Calculated properties

| Compound | Symmetry | Method | Volume per atom [A^3/atom] |
|---|---|---|---|
| AgCu2Al | P-3m1 | PET-MAD-S 1.6 (machine-learned potential) | 14 |